Calculated properties

With RPBE, we obtain for Ga at the coincidence boundary between Cu (111) and Ru (0001) (one solute atom per 0.72 nm², matched at 13:12 surface cells, rotated by 16.1°, Ru strained by -2.7% and -2.7%) (remark: the same calculation in r2SCAN missed its lab check; an idealized interface, with no sites tried inside the Ru; the conductor would break within itself first) a Rice-Wang change in the work of separation per solute atom (negative if embrittling) (solute on the Ru fracture surface) of -0.02 eV.